formula  space group  system  method  remark  apparent carrier concentration from the magnitude of the mean Hall coefficient at 295 K [×10²² cm⁻³]  Hall mobility per nanometre of carrier mean free path (T = 295 K) [cm² V⁻¹ s⁻¹]
γ-MoC  -  DFT-r2SCAN optimised crystal structure  r2SCAN + Boltzmann transport with a constant mean free path  this method missed its lab check  1.35  2.68
orthorhombic SnCuZr  Pnma  r2SCAN-relaxed structure, b < a < c  HSE06 + Boltzmann transport with a constant mean free path  the same calculation in r2SCAN missed its lab check; so anisotropic that a polycrystal's value can lie far from the mean  1.01  2.77